Simulation summary

Formula & Space group & Functional & Result \\
\hline
BaLaFe₂O₅ & P4/mmm, no. 123 & r²SCAN & strain at the best match to Fe(001) that keeps its symmetry 2.1 %; smallest cell that fits Fe(001) within 2% 140 Å²; strain at the best simple match to Fe(001) that keeps its symmetry 2.1 %; strain at the best simple match to Fe(001) 2.1 % \\
NdCr₂AsO & I4₁/amd, no. 141 & r²SCAN & strain at the best match to Fe(001) that keeps its symmetry 2.5 %; smallest cell that fits Fe(001) within 2% 139 Å²; strain at the best simple match to Fe(001) that keeps its symmetry 2.5 %; strain at the best simple match to Fe(001) 2.5 % \\
CoMnSe2 & I-42d & r²SCAN & strain at the best match to Fe(001) that keeps its symmetry 0.9 %; smallest cell that fits Fe(001) within 2% 33 Å²; strain at the best simple match to Fe(001) that keeps its symmetry 0.9 %; strain at the best simple match to Fe(001) 0.9 % \\
tetragonal LiMn₂O₄ & - & r²SCAN & strain at the best match to Fe(001) that keeps its symmetry 2.8 %; smallest cell that fits Fe(001) within 2% 140 Å²; strain at the best simple match to Fe(001) that keeps its symmetry 2.8 %; strain at the best simple match to Fe(001) 2.8 % \\
CsCo₂S₂ & I4/mmm, no. 139 & r²SCAN & strain at the best match to Fe(001) that keeps its symmetry 8.0 %; smallest cell that fits Fe(001) within 2% 131 Å²; strain at the best simple match to Fe(001) 8.0 % \\
CuNi₃O₄ & Pm3̄m, no. 221 & r²SCAN & strain at the best match to Fe(001) that keeps its symmetry 2.8 %; smallest cell that fits Fe(001) within 2% 140 Å²; strain at the best simple match to Fe(001) that keeps its symmetry 2.8 %; strain at the best simple match to Fe(001) 2.8 % \\
BaFeN₂ & I4̄2d, no. 122 & r²SCAN & strain at the best match to Fe(001) that keeps its symmetry 1.7 %; smallest cell that fits Fe(001) within 2% 33 Å²; strain at the best simple match to Fe(001) that keeps its symmetry 1.7 %; strain at the best simple match to Fe(001) 1.7 % \\
BaCoO₂ & I4̄2d, no. 122 & r²SCAN & strain at the best match to Fe(001) that keeps its symmetry 4.1 %; smallest cell that fits Fe(001) within 2% 74 Å²; strain at the best simple match to Fe(001) that keeps its symmetry 4.1 %; strain at the best simple match to Fe(001) 4.1 % \\
Ba₃Pb₂Fe₄O₁₁ & I4/mmm, no. 139 & r²SCAN & strain at the best match to Fe(001) that keeps its symmetry 3.5 %; smallest cell that fits Fe(001) within 2% 74 Å²; strain at the best simple match to Fe(001) 3.5 % \\
Fe3In2F15 & P4/mmm & r²SCAN+U & strain at the best match to Fe(001) that keeps its symmetry 1.6 % \\
CaMgMn₂Si₂ & P4mm, no. 99 & r²SCAN & strain at the best match to Fe(001) that keeps its symmetry 0.4 %; smallest cell that fits Fe(001) within 2% 16 Å²; strain at the best simple match to Fe(001) that keeps its symmetry 0.4 %; strain at the best simple match to Fe(001) 0.4 % \\
Co₂O(PO₄) & I4₁/amd, no. 141 & r²SCAN & strain at the best match to Fe(001) that keeps its symmetry 7.5 %; smallest cell that fits Fe(001) within 2% 140 Å²; strain at the best simple match to Fe(001) that keeps its symmetry 7.5 %; strain at the best simple match to Fe(001) 7.5 % \\
Sr₂TcO₄ & I4/mmm, no. 139 & r²SCAN & strain at the best match to Fe(001) that keeps its symmetry 3.3 %; smallest cell that fits Fe(001) within 2% 140 Å²; strain at the best simple match to Fe(001) that keeps its symmetry 3.3 %; strain at the best simple match to Fe(001) 3.3 % \\
Mg₂NiCo₂Se₅ & P4̄m2, no. 115 & r²SCAN & strain at the best match to Fe(001) that keeps its symmetry 0.7 %; smallest cell that fits Fe(001) within 2% 16 Å²; strain at the best simple match to Fe(001) 0.7 % \\